{"formula": "Ba2BiO8Sb3", "sg": "No. 8", "xc": "rev-vdW-DF2", "directionally averaged hole effective mass (harmonic mean) [m_0]": 1.423, "ΔH_mix relative to BaBi2O4 (C2/m) and BaSb2O4 (C2/m) [meV atom⁻¹]": -0.968}
{"formula": "bismuth telluride", "sg": "No. 62", "case": "nanosheet, layer count 2", "xc": "rVV10", "directionally averaged hole effective mass (harmonic mean) [m_0]": 0.647}
{"formula": "CaCuAuSiSe4", "sg": "C2", "xc": "SOGGA", "remark": "doubtful: the gap is so narrow that the bands may be inverted", "directionally averaged hole effective mass (harmonic mean) [m_0]": 0.498}
{"formula": "CaMg3O12Ti4", "sg": "No. 6", "xc": "DFT (PBEsol)", "directionally averaged hole effective mass (harmonic mean) [m_0]": 0.906}
{"formula": "Ir3P8Rh", "sg": "No. 1", "xc": "r2SCAN meta-GGA", "directionally averaged hole effective mass (harmonic mean) [m_0]": 0.358, "optical transition energy (median) [eV]": 4.239, "ΔH_mix relative to RhP2 (P21/c) and IrP2 (P21/c) [meV atom⁻¹]": -0.643}
{"formula": "Cl2NbSe2", "sg": "No. 2", "xc": "r2SCAN+D3(BJ)", "directionally averaged hole effective mass (harmonic mean) [m_0]": 2.314}
{"formula": "CdZnSi2As4", "sg": "I-4", "xc": "DFT (PBEsol)", "directionally averaged hole effective mass (harmonic mean) [m_0]": 0.151, "Hill shear modulus [GPa]": 37.40, "Young's modulus (Voigt–Reuss–Hill average) [GPa]": 95.38, "elastic tensor component C11 [GPa]": 106.8, "elastic tensor component C12 [GPa]": 51.69, "elastic tensor component C13 [GPa]": 55.04}
{"formula": "As2STe2", "sg": "No. 166", "case": "nanosheet, 1 ML", "xc": "r2SCAN+D3(BJ)", "directionally averaged hole effective mass (harmonic mean) [m_0]": 0.378}
{"formula": "AsF5Ge", "sg": "No. 1", "xc": "SCAN", "remark": "doubtful", "directionally averaged hole effective mass (harmonic mean) [m_0]": 2.565}
{"formula": "Lu2S2Te", "sg": "Immm", "xc": "r2SCAN+D3(BJ)-ATM+SOC", "directionally averaged hole effective mass (harmonic mean) [m_0]": 0.350}
{"formula": "Bi3S4Sb3Te5", "sg": "No. 1", "case": "nanosheet, layer count 2", "xc": "DFT-LDA", "remark": "doubtful: the gap is so narrow that the bands may be inverted", "directionally averaged hole effective mass (harmonic mean) [m_0]": 1.033}
{"formula": "HfSe8Zr3", "sg": "No. 166", "case": "nanosheet, layer count 2", "xc": "rVV10", "directionally averaged hole effective mass (harmonic mean) [m_0]": 0.183}